compound	space group	functional	result
Hf2NiIr	Fm-3m	r²SCAN	ρ 15.18 g/cm³; ⟨dNN⟩ 2.785 Å; unit cell dimension a 6.431 Å; avg. NN distance at the Ni site (8 neighbors) 2.785 Å
La4AlGa3	Cm	GGA-PBEsol	ρ 6.112 g/cm³; ⟨dNN⟩ 2.882 Å; unit cell dimension a 8.948 Å; length of lattice vector b 8.388 Å; lattice constant c 6.161 Å; cell angle beta (conventional cell) 111.5 degrees